Computed values

Calculations on the magnesium interstitial in triclinic hafnium zirconate (P-1) (ordered phase of the alloy) with DD-RSH-CAM (remark: the guest may have taken a host atom's site; this charge state isn't settled) yield a nearest-neighbour distance dNN of Mg (neighbour: O), charge -2 of 1.92 angstrom.
With DD-RSH-CAM, we obtain for the magnesium interstitial in α-aluminium oxide a nearest-neighbour distance dNN of Mg (neighbour: O), charge +2 of 1.94 angstrom, a nearest-neighbour distance dNN of Mg (neighbour: O), charge +1 of 2.01 angstrom and a nearest-neighbour distance dNN of Mg (neighbour: O), charge 0 of 1.95 angstrom.
With hybrid DFT (HSE06), we obtain for the magnesium interstitial in C-type scandium(III) oxide (remark: this charge state isn't settled) a nearest-neighbour distance dNN of Mg (neighbour: O), charge -1 of 2.00 angstrom, a nearest-neighbour distance dNN of Mg (neighbour: O), charge -2 of 2.02 angstrom, a nearest-neighbour distance dNN of Mg (neighbour: O), charge -3 of 2.01 angstrom and a nearest-neighbour distance dNN of Mg (neighbour: O), charge -4 of 2.00 angstrom.